First-principles data

With r²SCAN+rVV10, we obtain for Pm-3m ZrRu(100) on Pa-3 MgTe2(100) a shortest distance across of 2.68 Å and an interface dipole of -1.24 eV.

Calculations on Fm-3m KH(100) on Cmcm Ta3N5(001) with r²SCAN+rVV10 with HSE06 band edges yield a valence offset (film less substrate) of -1.22 eV and a conduction offset (film less substrate) of 1.06 eV.

Calculations on Fdd2 Ag2O3 (010) on P-3m1 ZrSe2 (0001) with r²SCAN+rVV10 yield a work of separation of 0.874 J/m², a shortest distance across of 1.81 Å and an interface dipole of 1.16 eV.

Calculations on Im-3m Na (110) on P6/mmm AlB2 (10-11), lattice match 3 with r²SCAN+rVV10 yield a work of separation of 1.09 J/m², a shortest distance across of 2.69 Å and a contact potential of -1.56 eV.